Simulation summary

olivine FePO₄ (010) surface, terminated by O over FePO₂; r2SCAN+U; calculated energy gap at the surface: 2.58 eV